Q: What does rev-vdW-DF2 give for CH adsorbed on Ir(111) with an N precoverage of 3.9 nm⁻² (1.03 nm² cell)?
A: The shortest bond from adsorbate C to surface Ir is 2.01 Å and the C-H bond length within the adsorbate is 1.10 Å.